Calculated properties

When HfO₈PbSi₂ (I4̄m2, tetragonal) is calculated with MACE-MPA-0 (machine-learned potential), the GH is 76.85 GPa, the Young's modulus (Voigt–Reuss–Hill average) is 202.2 GPa, the elastic constant C11 is 310.2 GPa, the elastic constant C12 is 57.23 GPa, the elastic constant C13 is 133.6 GPa and the elastic constant C33 is 425.5 GPa.

We ran DFT (PBE) on antifluorite potassium telluride and found that its GH is 6.75 GPa, its Young's modulus (Voigt–Reuss–Hill average) is 17.22 GPa, its elastic constant C11 is 22.41 GPa, its elastic constant C12 is 7.95 GPa and its elastic constant C44 is 6.45 GPa.

We ran PET-OMat-S (machine-learned potential) on GaNNiV₂ (P4/mmm, tetragonal) and found that its GH is 65.99 GPa, its Young's modulus (Voigt–Reuss–Hill average) is 177.3 GPa, its elastic constant C11 is 384.3 GPa, its elastic constant C12 is 107.1 GPa, its elastic constant C13 is 118.3 GPa and its elastic constant C33 is 266.5 GPa.

When C₅HfSi₄ (P3m1, trigonal) is calculated with GFN1-xTB (tight binding), the GH is 47.26 GPa, the Young's modulus (Voigt–Reuss–Hill average) is 129.8 GPa, the elastic constant C11 is 331.4 GPa, the elastic constant C12 is 106.0 GPa and the elastic constant C13 is 78.70 GPa.

When AlMnPb (P4/nmm, tetragonal) is calculated with SevenNet-l3i5 (machine-learned potential), the GH is 31.55 GPa, the Young's modulus (Voigt–Reuss–Hill average) is 74.00 GPa, the elastic constant C11 is 115.7 GPa, the elastic constant C12 is 22.69 GPa, the elastic constant C13 is 12.06 GPa and the elastic constant C33 is 47.53 GPa.

When CuO₆Sn₂Zn (R3, rhombohedral) is calculated with MACE-MPA-0 (machine-learned potential), the GH is 48.10 GPa, the Young's modulus (Voigt–Reuss–Hill average) is 131.9 GPa, the elastic constant C11 is 259.2 GPa, the elastic constant C12 is 153.3 GPa, the elastic constant C13 is 120.5 GPa and the elastic constant C33 is 232.7 GPa.

We ran DFT (PBEsol) on inverse perovskite OPbSr₃ and found that its GH is 37.27 GPa, its Young's modulus (Voigt–Reuss–Hill average) is 88.22 GPa, its elastic constant C11 is 90.87 GPa, its elastic constant C12 is 24.23 GPa, its elastic constant C44 is 40.17 GPa and its Poisson's ratio (Voigt–Reuss–Hill average) is 0.183.

We ran MACE-MPA-0 (machine-learned potential) on hcp rubidium (P6₃/mmc, hexagonal) and found that its GH is 0.80 GPa, its Young's modulus (Voigt–Reuss–Hill average) is 2.22 GPa, its elastic constant C11 is 4.17 GPa, its elastic constant C12 is 2.79 GPa, its elastic constant C13 is 2.72 GPa and its elastic constant C33 is 5.79 GPa. Measurements on Rb (bcc (A2), Im-3m) find a shear modulus of 0.912 GPa. Measurements on Rb (bcc, Im-3m) find a Young's modulus of 2.35 GPa (300 K, annealed).

We ran SevenNet-l3i5 (machine-learned potential) on HfTi2NbSi8 (Amm2) and found that its GH is 70.33 GPa and its Young's modulus (Voigt–Reuss–Hill average) is 182.3 GPa.

We ran Stillinger-Weber (force field) on Cd₄SSe₂Te (Pm, monoclinic) and found that its GH is 29.22 GPa and its Young's modulus (Voigt–Reuss–Hill average) is 73.78 GPa.

When AlAs₅In₄ (R3m, rhombohedral) is calculated with DFT (PBEsol), the GH is 28.12 GPa, the Young's modulus (Voigt–Reuss–Hill average) is 72.63 GPa, the elastic constant C11 is 100.9 GPa, the elastic constant C12 is 39.72 GPa, the elastic constant C13 is 33.06 GPa and the elastic constant C33 is 109.2 GPa.

When ZnTe (F-43m) is calculated with PBE+D3, the GH is 17.43 GPa, the Young's modulus (Voigt–Reuss–Hill average) is 46.00 GPa, the elastic constant C44 is 23.85 GPa, the transverse sound velocity vt of the polycrystalline aggregate is 1.793 km/s and the Debye temperature from elastic constants is 193.4 K. In experiments on ZnTe (F-43m), the shear modulus is 23.5 GPa, the Young's modulus is 61.1 GPa, the C44 is 31.2 GPa (cubic) and the Debye temperature is 223 K (zincblende, from elastic constants, low-temperature limit).

We ran AM05 on wurtzite aluminum nitride and found that its GH is 119.7 GPa, its Young's modulus (Voigt–Reuss–Hill average) is 299.7 GPa, its elastic constant C11 is 380.2 GPa, its elastic constant C12 is 136.5 GPa and its elastic constant C13 is 107.2 GPa. Experimentally, it has a shear modulus of 131 GPa, a Young's modulus of 340 GPa (98% AlN ceramic), a C11 of 410 GPa (wurtzite, 300 K), a C12 of 140 GPa (hexagonal, single crystal, extracted by fitting measured SAW data, surface acoustic wave velocities) and a C13 of 99 GPa.

When Mg₄STe₃ (Cm, monoclinic) is calculated with PET-OMat-S+D3(BJ) (machine-learned potential), the GH is 11.99 GPa, the Young's modulus (Voigt–Reuss–Hill average) is 32.71 GPa, the Poisson's ratio (Voigt–Reuss–Hill average) is 0.363, the longitudinal acoustic velocity (polycrystalline average) is 3.965 km/s, the transverse sound velocity vt of the polycrystalline aggregate is 1.836 km/s and the Debye temperature from elastic constants is 198.4 K.

We ran DFT (r2SCAN) on GeSi₇ (I4̄2m, tetragonal) and found that its GH is 67.95 GPa, its Young's modulus (Voigt–Reuss–Hill average) is 164.5 GPa, its elastic constant C11 is 164.3 GPa, its elastic constant C12 is 60.03 GPa and its elastic constant C13 is 60.02 GPa.

We ran PET-OMat-S (machine-learned potential) on hexagonal sodium phosphide (P6₃/mmc, hexagonal) and found that its GH is 14.33 GPa, its Young's modulus (Voigt–Reuss–Hill average) is 35.85 GPa, its elastic constant C11 is 47.26 GPa, its elastic constant C12 is 18.94 GPa, its elastic constant C13 is 6.62 GPa and its elastic constant C33 is 56.64 GPa.

When Ge4C (I-4m2) is calculated with PET-MAD-S 1.6 (machine-learned potential), the GH is 58.59 GPa, the Young's modulus (Voigt–Reuss–Hill average) is 146.6 GPa, the elastic constant C11 is 182.8 GPa, the elastic constant C12 is 41.10 GPa, the elastic constant C13 is 69.12 GPa and the elastic constant C33 is 159.7 GPa.

We ran SevenNet-0 (machine-learned potential) on ILiO₄ (I4₁/a, tetragonal) and found that its GH is 10.49 GPa, its Young's modulus (Voigt–Reuss–Hill average) is 26.71 GPa, its elastic constant C11 is 44.78 GPa, its elastic constant C12 is 27.40 GPa, its elastic constant C13 is 12.40 GPa and its elastic constant C33 is 16.45 GPa.

When S₃Se₂Zn₅ (I4̄m2, tetragonal) is calculated with Stillinger-Weber (force field), the GH is 27.89 GPa, the Young's modulus (Voigt–Reuss–Hill average) is 74.87 GPa, the elastic constant C11 is 121.4 GPa, the elastic constant C12 is 53.89 GPa, the elastic constant C13 is 62.79 GPa and the elastic constant C33 is 109.0 GPa.

We ran rVV10 on orthorhombic tin selenide (Pnma, orthorhombic) and found that its GH is 15.23 GPa, its Young's modulus (Voigt–Reuss–Hill average) is 38.81 GPa and its Poisson's ratio (Voigt–Reuss–Hill average) is 0.274. In the lab, it shows a shear modulus of 9.7 GPa (ultrasonic pulse echo), a Young's modulus of 39 GPa (α) and a Poisson's ratio of 0.22 (α).

When C₂SiSn (P3m1, trigonal) is calculated with PET-MAD-S 1.6+D3(BJ) (machine-learned potential), the GH is 120.0 GPa, the Young's modulus (Voigt–Reuss–Hill average) is 293.4 GPa, the elastic constant C11 is 346.5 GPa, the elastic constant C12 is 104.3 GPa, the elastic constant C13 is 63.55 GPa and the elastic constant C33 is 433.1 GPa.

We ran MACE-MPA-0 (machine-learned potential) on FeMnPt₆ (P4/mmm, tetragonal) and found that its GH is 91.17 GPa, its Young's modulus (Voigt–Reuss–Hill average) is 242.5 GPa, its elastic constant C11 is 329.9 GPa, its elastic constant C12 is 192.5 GPa, its elastic constant C13 is 192.3 GPa and its elastic constant C33 is 325.4 GPa.

We ran SevenNet-0+D3(BJ) (machine-learned potential) on CuGaS₂ (copper gallium sulfide) (Amm2, orthorhombic) and found that its GH is 18.81 GPa, its Young's modulus (Voigt–Reuss–Hill average) is 51.63 GPa, its largest normal-mode wavenumber at the simulation cell's Brillouin-zone center is 337.4 1/cm, its energy relative to the ordered I4̄2d structure is 81.16 meV/atom, its Poisson's ratio (Voigt–Reuss–Hill average) is 0.372 and its longitudinal acoustic velocity (polycrystalline average) is 4.580 km/s.

We ran DFT (r2SCAN) on TiSiO₄ (titanium orthosilicate) (F4̄3m, cubic) (cell parameters taken from SnSiO₄) and found that its GH is 33.48 GPa, its Young's modulus (Voigt–Reuss–Hill average) is 88.86 GPa, its elastic constant C11 is 117.3 GPa, its elastic constant C12 is 69.69 GPa and its elastic constant C44 is 42.09 GPa.